compound & space group & system & method & remark & result \\
\hline
ordered W₀.₅Mo₀.₅Ge₂ & P4/mmm, #123 & (110)-oriented surface, 11.7 Å film & vdW-DF3-opt1 & - & DOS within ~0.2 eV of E_F 0.649 states/eV per atom \\
Ca₅MnP₄ & Cm, #8 & (010)-oriented surface, 4.0 Å film & r²SCAN & not the ground state & largest on-site spin moment 4.145 μ_B \\
CuAg₃Cd₂Si₂S₄Te₄ & C2, #5 & - & r²SCAN & - & conduction-band effective mass 0.16 m_0 \\
GdNi2O4 & I41/a & neutral O vacancy, 28-atom cell, from the pure elements & HSE & doubtful: it includes the strain energy of another functional's geometry & energy of formation 2.2 eV \\
La3Fe2B2N3 & I4/mmm & (100) surface, 5.5 Å film & LDA & doubtful: it includes the strain energy of another functional's geometry & surface energy per unit area 1.9 J/m2 \\
Ca3STe2 & P63/mmc & - & HSE & - & calculated lowest direct bandgap 3.265 eV \\
Pt2Pd13 & P-1 & neutral Pd vacancy (site 6 of 7), 30-atom cell & r²SCAN & - & DOS within ~0.4 eV of E_F 1.619 states/eV per atom \\
BaCuSn & C2/m & (110) surface, 16.6 Å film & LDA & - & DOS within ~0.2 eV of E_F 0.480 states/eV per atom \\
Co₂CuNiP₂ & P4̄m2, #115 & - & GGA-PBEsol & - & average volume per atom 11 Å3/atom \\
MoRh₂Co & I4/mmm, #139 & - & HISS & - & net spin moment 0.7 μ_B/atom \\
Sc₂NbSi₂ & P4/mbm, #127 & - & GGA-PBEsol & - & elastic modulus C33 157.8 GPa; elastic modulus C44 100.1 GPa; Poisson's ratio (Hill) 0.211; polycrystalline longitudinal sound velocity 7.277 km s⁻¹; transverse wave speed c_T in a polycrystalline solid 4.402 km s⁻¹; θ_D^el 558.9 K \\
Bi5SbS3Te6 & - & sheet & HSE03 & doubtful & CBM depth below vacuum 4.5 eV \\
PdAuAg & - & (100)-oriented slab, about 9 Å thick (on the ordered crystal's own axes), with Cd for the outermost Ag & GGA-PBEsol & - & work function Φ 4.8 eV \\
Ga₂Al₃BN₆ & R3, #146 & Hg(Ga) defect (site 2 of 2), 1 in 8 & HSE & - & calculated maximum bandgap in the neighbourhood of the Fermi energy 3.379 eV; calculated electronic gap between occupied and empty levels 0.250 eV; cell spin magnetic moment 1 μ_B; largest on-site spin moment 0.168 μ_B \\
CoPt₅ & P6̄2m, #189 & (101̄0)-oriented surface, 12.3 Å film & WC & - & net spin moment 0.6 μ_B/atom \\
CsAsH & C2/m & (010) surface, 5.6 Å film & MS0 & - & ionization energy 1.7 eV \\